Formula & Case & Functional & Remark & Result \\
\hline
the transition state of the gas-phase reaction MoH2Cp2 + SiH(NH2)3 → MoH3Cp + Si(NH2)3(cyclo[CHCHCHCHCH]) & triplet path; second reactant: a molecular model of a hydride on nitride; surface modeled: silicon nitride & ωB97X-D3(BJ) & another of the model's groups binds in the highest saddle, which may lie too low & Mo-C distance (breaking bond) 2.35 Å; Mo-C Mayer bond order (breaking bond) 1.19; Si-H distance (breaking bond) 1.60 Å; Si-H Mayer bond order (breaking bond) 0.47; Mo-H distance (forming bond) 1.77 Å; Mo-H Mayer bond order (forming bond) 0.47 \\
wet-etch step in which aqueous OH⁻ breaks the Si-N bond of the SiCN cluster model SiF3-N(CH3)2 & 3 extra explicit H2O, [etchant] = 1 M, associative pathway & ωB97M-V/C-PCM//B3LYP-D4 & this method missed its lab check & Gibbs energy of the third intermediate relative to the separated reactants (adduct, 25 °C) -73.7 kJ/mol; Gibbs energy of the product complex relative to the separated reactants (25 °C) -121.3 kJ/mol \\